r2SCAN meta-GGA gives tetragonal Cr$_{2}$Rh$_{3}$ (I4/mmm, tetragonal) an average DOS within approximately ±0.2 eV of the Fermi level of 0.919 states/eV per atom.
WC gives Hg2ZnTe3 (P-3m1) an average DOS within approximately ±0.2 eV of the Fermi level of 0.523 states/eV per atom.